Simulation summary

With PBEsol, we obtain for amorphous Ir65Ti35 (melt-quenched) (remark: a learned potential made the glass) a Ti-to-closest-Ti separation (typ.) of 2.95 angstrom, a typical d(Ti–nearest Ir) of 2.51 angstrom and an Ir-to-closest-Ir separation (typ.) of 2.60 angstrom.
With PBEsol, we obtain for a random distribution of Ti on the Ta sublattice of cubic Ta (space group Im3̄m, cubic) (6.0 per 100 lattice sites) a typical dNN(Ti–Ti) of 3.58 angstrom, a typical shortest Ti–Ta distance for each Ti atom of 2.83 angstrom and a typical dNN(Ta–Ta) of 2.82 angstrom.
With PBEsol, we obtain for a-Ta₃₆Ti₂₄N₄₀ (melt-quenched) (remark: one sample is partly crystalline; a learned potential made the glass) a Ti-to-closest-Ti separation (typ.) of 2.82 angstrom, a typical d(Ti–nearest Ta) of 2.81 angstrom, a typical d(Ti–nearest N) of 2.00 angstrom, a Ta-to-closest-Ta separation (typ.) of 2.79 angstrom, a typical d(Ta–nearest N) of 2.07 angstrom and a N-to-closest-N separation (typ.) of 2.70 angstrom.